First-principles data

With ωB97M-V//r2SCAN+rVV10, we obtain for O2 on GaN(0001) with H bonded to the outermost Ga layer, one free Ga site per four (associative (non-dissociative) adsorption at 0.95 nm⁻²) (remark: not checked against measurements; the slab has an unscreened polarization field; at best metastable, as a reacted form is lower in r2SCAN+rVV10) an energy of adsorption, negative when adsorption is favorable of -0.30 eV.

With r²SCAN, we obtain for an O atom (neighbours Ga at 1.89 Å (which has 3 O), Ga at 1.90 Å (4 O), Zn at 1.95 Å (4 O); 3.06 Å from the defect) at an O vacancy with one H 3.2 Å away (charge 0; as H on metal; the missing O was bonded to 2 Ga and 1 Zn; the metals nearest to the vacant site are Ga at 1.6 Å, Zn at 1.7 Å, Zn at 2.6 Å, Ga at 3.1 Å and Ga at 3.2 Å) in amorphous oxide of Ga and Zn in the atomic ratio 1:1 (remark: a learned potential made the glass; this form is never the stable one in HSE06) a s contribution to the local spin moment in the PAW sphere of 0.004 electrons and a p-projected spin density integrated over the atomic PAW sphere of 0.049 electrons.

With PBEsol (partly with r2SCAN force constants) + T-matrix and Boltzmann transport, we obtain for Mn on Ga's site in beta-Ga2O3 (C2/m) (octahedral Ga site, charge +1, 3 unpaired electrons, no free-carrier scattering, 1e20 defects/cm³) (remark: the same calculation in r2SCAN missed its lab check on dopants that give free carriers; the defect's scattering is probably a little low; leaves out scattering by the defect's spin or reorientation) a mean defect-induced phonon scattering rate at 1.5 THz of 0.48 ns⁻¹, a mean defect-induced phonon scattering rate at 2 THz of 2.2 ns⁻¹, a mean defect-induced phonon scattering rate at 3 THz of 8.5 ns⁻¹, a mean defect-induced phonon scattering rate at 4 THz of 29 ns⁻¹ and a mean defect-induced phonon scattering rate at 6 THz of 43 ns⁻¹.

With HSE06 on r2SCAN+rVV10 geometries, we obtain for a free-standing (010) film of 5 cation layers cut from monoclinic (P21/c) HfO2 (bare) (remark: not checked against measurements) a γ_surf (mean of both faces) of 1.44 J/m^2, a ΔE vs. bulk monoclinic (P21/c) of 473.7 meV per cation and a magnitude of the vacuum-level step across the film of 0.00 eV.